DFT results

Within rev-vdW-DF2, the band of the bend of SiH bonded to three Si (4 modes per cell) at the reacting site before the step Si2H6(g) → SiH3* + SiH3* (at two bonded surface atoms (bare Ge and bare Ge)) on (110)-oriented silicon with hydrogen surface termination outside the reaction site (A_cell = 1.3 nm²) is found to have an intensity-weighted band center in the harmonic approximation of 603 cm⁻¹.